DFT results

Task: estimate the r²SCAN result for an O atom (neighbours Ga at 1.84 Å (which has 4 O), Ga at 1.85 Å (5 O), Ga at 1.95 Å (5 O)) in amorphous In-Ga oxide (In:Ga = 1:5) (defect-free, quenched sample 2) (remark: not checked against measurements; a learned potential made the glass).
Answer: initial-state oxygen 1s core-electron binding energy minus its mean value in the film without defects 0.33 eV

Q: What does RPBE//r²SCAN+rVV10 give for the reaction O-H* + O-ZnMe* → (O)2Zn* + CH4 (later ligand exchange; following O-H* + ZnMe2 → O-ZnMe* + CH4; the grafted Zn is bonded to one O of the surface) on amorphous SiO2 with 4.1 OH per nm² (1.45 nm² cell) (remark: not checked against measurements; one patch of a glass that a learned potential made)?
A: The E_rxn to the isolated products, best site sampled is -0.01 eV.

Task: estimate the DD-PBE0 on HSE06 geometries result for a defect pair of aluminum on the gallium site and fluorine in an interstitial position in indium gallium zinc oxide (P2/m, no. 10) (Ga/Zn order: rows, net charge: 0, spin: 1/2, symmetry: ~C1).
Answer: total aluminum spin population 0.00 electrons, total fluorine spin population 0.04 electrons, total gallium spin population -0.01 electrons, total indium spin population 0.00 electrons, total oxygen spin population 0.97 electrons and total zinc spin population 0.01 electrons

Task: estimate the harmonic transition-state theory on optB88-vdW//rev-vdW-DF2 result for the reaction MoHCp(CO)* → MoCp(CO)* + H* on Mo(110) (remark: the same calculation in rev-vdW-DF2 missed its lab check on barriers).
Answer: log₁₀ of the forward rate constant kf (s⁻¹) at 200 °C 9.3, log₁₀ of the forward rate constant kf (s⁻¹) at 300 °C 10.0 and log₁₀ of the forward rate constant kf (s⁻¹) at 400 °C 10.5